compound; space group; system; theory; remark; result
Zr₅ZnSb₃; P6₃/mcm; neutral Zn(Zr) (8-fold site), 36-atom cell; rMS-RPBEl; -; electronic density of states near the Fermi level (within about 0.4 eV) 0.518 states/eV per atom
Ca₂SiTe₂Se₂; Cmmm; -; PET-OMat-S (machine-learned potential); -; "Voigt–Reuss–Hill shear modulus 17.88 GPa; Young's modulus E in the Hill approximation 44.70 GPa; highest Γ-point phonon frequency of the simulation cell 304.8 cm^-1; ν_VRH 0.250; longitudinal wave speed c_L in a polycrystal 3.698 km/s; transverse elastic wave velocity in the polycrystal 2.135 km/s"
Ti₈PdSi₂Sb₄; C2; neutral Oᵢ, 30-atom cell; r2SCAN; -; maximum change in position of a host atom 0.726 Å
RaS₂; C2/c; -; PBEsol; doubtful; hole eff. mass (directional harmonic avg.) 1.537 m_e
CrPdAgAu; Pmmm; -; LDA (VWN); doubtful: it includes the strain energy of another functional's geometry; mixing enthalpy with respect to P4/mmm CrPdAu₂ and P4/mmm CrPdAg₂ -17.94 meV per atom
ordered Sc₀.₂₅In₀.₂₅Al₀.₅N; Pmm2; -; M08-HX; -; "calculated width of the largest electronic gap close to E_F 5.630 eV; calculated ε(lowest unoccupied) − ε(highest occupied) 5.630 eV"
WMoC2; Imm2; -; r2SCAN; -; cell volume per atom 10 Å³ per atom
Sr₂Mg₃GaSn₄; P4̄m2; -; r2SCAN; -; "lattice constant a 4.851 Å; cell parameter along the c axis 11.74 Å"
Y₄ScAs₅; I4/m; Ca(Sc), 1 in 4; r2SCAN; -; energy of substitution 0.6 eV
Y₂Au₂In; P4/mbm; neutral V(Y), 30-atom cell; r2SCAN; -; electronic density of states near the Fermi level (within about 0.4 eV) 0.582 states/eV per atom
In6Al2N5P3; Cm; neutral In vacancy (site 6 of 6), 32-atom cell; LDA; -; electronic density of states near the Fermi level (within about 0.4 eV) 0.343 states/eV per atom
TiRh₃; P6₃/mmc; Au(Rh), 1 in 18; r2SCAN; -; electronic density of states near the Fermi level (within about 0.4 eV) 0.814 states/eV per atom
Ag₄Cu(0001); R3̄m; 11.4 Å film; LDA; doubtful: it includes the strain energy of another functional's geometry; surface energy per unit area 1.3 J/m2
Au₃Sn₂Bi₂(110); C2/m; 8.1 Å film; HSE06; doubtful; electronic density of states near the Fermi level (within about 0.2 eV) 0.359 states/eV per atom
NaMgAsO₄; I4̄; Si(As), 1 in 5; MVS; -; "total magnetic moment per cell 1.002 Bohr magnetons; maximum site-projected spin moment 0.209 Bohr magnetons"
Zr2InAl; P4/mmm; (110) surface, 6.5 Å film; HISS; doubtful: it includes the strain energy of another functional's geometry; surface energy per unit area 1.6 J/m2